DFT results

orthorhombic Li2PtH2 in No. 71, neutral H vacancy defect, in the hydrogen-rich limit by r²SCAN => formation energy without structural relaxation 1.53 eV, net magnetic moment change Δμ 0.0 μ_B
Bi6SeO12 in R-3, interstitial Li, in equilibrium with the phases into which the crystal would decompose by r2SCAN with HSE06 band edges (remark: further charges may be stable) => energy of formation for net charge +1 with the electron chemical potential at the VBM -0.15 eV
monoclinic Y2O3 in C2/m, (100) surface, ending in half a plane of O over YO, from the bulk band edges by HSE06 => ionization potential 7.21 eV
hexagonal KLiBeF4 in No. 173, (10-10) surface, top layer F, then 2 K and, on the other side, top layer LiBeF2, then F by r²SCAN => avg. surface energy γ_s 0.51 J/m², E − E_VBM of occupied surface states 1.28 eV, mean tensile surface stress averaged over in-plane directions 0.0 N/m
catamarcaite Cu6GeWS8, (10-11) surface, top layer 2 S, then Cu, from the bulk band edges by r²SCAN => conduction band minimum below the vacuum level 4.77 eV
α-aluminum oxide, H at an interstitial site complexed with H at an interstitial site by r²SCAN => metastable (2+/1+) CTL above the VBM 5.27 eV, metastable (1+/0) CTL above the VBM 1.14 eV, metastable (1-/2-) CTL above the VBM 4.44 eV
bixbyite scandia, interstitial Ti diffusion, charge state +2, unpaired electrons: 2 by r²SCAN => migration barrier in all three dimensions 2.03 eV
tetragonal LaFeRhGe2 in No. 119, (101) surface, top layer half a layer of La, then Fe and, on the other side, top layer half a layer of La, then Rh by r²SCAN => avg. surface energy γ_s 1.46 J/m², mean tensile surface stress averaged over in-plane directions 0.6 N/m
hexagonal LiBaAs in No. 187, substitutional Fe impurity at the Li site by HSE06 => (1+/0) CTL above the VBM 1.09 eV, (1+/0) CTL below the CBM 0.14 eV
orthorhombic K2SrCu(NO2)6 (potassium strontium hexanitrocuprate(II)) in No. 69, (100) surface, top layer 2 O, then SrCuN4O4, from the bulk band edges by HSE06 => ionization potential 6.62 eV
orthorhombic NaRhZrO4 in No. 74, substitutional Er impurity at the Na site, growth conditions giving the lowest defect formation energy by r2SCAN with HSE06 band edges (remark: further charges may be stable) => energy of formation for net charge +2 with the electron chemical potential at the VBM -1.18 eV, energy of formation for net charge +1 with the electron chemical potential at the VBM 0.72 eV, energy of formation for net charge 0 with the electron chemical potential at the VBM 1.77 eV
orthorhombic SRO, dilute-limit Mn incorporation by r²SCAN (remark: it replaces Ru) => heat of solution ΔH_sol at the solubility limit 0.21 eV, relaxation volume ΔV_rel -0.8 Å³ per solute atom, magnetic moment of the solute atom -3.4 μ_B
triclinic Li8Ta2O9 in No. 2, substitutional F impurity at the O site, site multiplicity 2, Wyckoff letter i, coordinates 0.02, 0.35, 0.86 by r2SCAN with HSE06 band edges (remark: further charges may be stable) => unpaired electron number in the q = +1 state 0.00, unpaired electron number in the q = 0 state 1
La5O2NS4 in C2/m, C on N's site by HSE06 (remark: further charges may be stable) => (3+/2+) CTL above the VBM 1.32 eV, (3+/2+) CTL below the CBM 0.95 eV, (2+/1+) CTL above the VBM 1.57 eV, (2+/1+) CTL below the CBM 0.71 eV, (1+/1-) CTL above the VBM 1.71 eV, (1+/1-) CTL below the CBM 0.56 eV
rhombohedral ZrNb3O6 in No. 148, neutral O vacancy defect, 18f position, fractional coordinates 0.02, 0.2, 0.67, oxygen-rich environment by r²SCAN => formation energy without structural relaxation 6.27 eV, net magnetic moment change Δμ 0.0 μ_B
diamond-cubic carbon, interstitial Ge diffusion, charge state +2 by RPA+ on HSE06's orbitals => migration energy for three-dimensional diffusion 4.98 eV
cubic VWMo2 in No. 225, (111) surface, top layer half a layer of V, then Mo by r²SCAN => vacuum work function 3.95 eV
tetragonal GdBiO2I2 in No. 99 by r2SCAN+rVV10 => monolayer thickness between outermost atomic centers 6.08 Å, monolayer strain on release from the crystal 0.0 %, interlayer spacing in the crystal 9.21 Å, min. interlayer contact length 4.23 Å
orthorhombic CaP4O11 in No. 64, substitutional Cl impurity at the O site, 8f (0, 0.13, 0.4) by r2SCAN with HSE06 band edges => (1+/1-) CTL above the VBM 4.09 eV, (1+/1-) CTL below the CBM 3.31 eV
ZnTe, Al migration by the vacancy mechanism, zinc-blende, on Zn's site, paired with a vacancy of Zn, charge -1 by RPA+ on HSE06's orbitals (remark: this method missed its lab check) => migration energy for three-dimensional diffusion 1.51 eV
tetragonal CuGa2AsSe2 in No. 119, (100) surface, top layer CuGa2AsSe2, then CuGa2AsSe2 by r²SCAN => direction-averaged surface stress (tensile positive) 0.5 N/m
tetragonal CdZnSe2 in No. 115, substitutional Al impurity at the Zn site, growth conditions giving the lowest defect formation energy by r2SCAN+rVV10 with HSE06 band edges => defect formation energy E^f for a mid-gap Fermi level -0.43 eV
orthorhombic CaBi2Ta2O9 (calcium bismuth tantalate) in No. 36, O vacancy defect, Wyckoff site 4a, x = 0, y = 0.33, z = 0.43 by DD-RSH-CAM (remark: further charges may be stable) => (2+/1+) CTL above the VBM 4.25 eV, (2+/1+) CTL below the CBM 0.75 eV, (1+/0) CTL above the VBM 4.57 eV, (1+/0) CTL below the CBM 0.43 eV
ScMgPd2Ga2 in P-3m1, (10-11) surface, ending in half a plane of Sc over Ga by r²SCAN => perpendicular relaxation of the outermost scandium atoms away from the slab's central plane -0.35 Å